{"formula": "C8H2O3Br2", "sg": "P-1, #2", "xc": "r²SCAN+rVV10", "elastic stiffness C45 [GPa]": -7.7, "elastic stiffness C46 [GPa]": -0.1, "elastic stiffness C56 [GPa]": 0.2}
{"formula": "MnTi2SbO8", "sg": "Cmmm, #65", "xc": "r²SCAN+U", "average net Bader charge per Mn atom [e]": 1.91, "average net Bader charge per Ti atom [e]": 2.41, "average net Bader charge per Sb atom [e]": 3.10, "average net Bader charge per O atom [e]": -1.23}
{"formula": "RhPt2Au", "sg": "R-3m, #166", "xc": "DFT (r2SCAN)", "worst-axis resistivity scaling figure of merit ρ0 × λ [×10⁻¹⁶ Ω m²]": 10.7, "spin polarization of the current [%]": -8}
{"formula": "BaCa3(CO3)4", "sg": "R32, #155", "xc": "r²SCAN shifted to the HSE06 gap", "direct-transition absorption onset at α = 1 × 10⁴ cm⁻¹ [eV]": 7.07, "calculated optical absorption onset relative to Eg [eV]": 0.35, "direct-transition absorption onset at α = 10 × 10⁴ cm⁻¹ [eV]": 8.23, "589 nm absorption coefficient due to k-conserving transitions [per μm]": 0.00, "photovoltaic efficiency limit of a 0.5 μm film from direct optical transitions [%]": 0.0}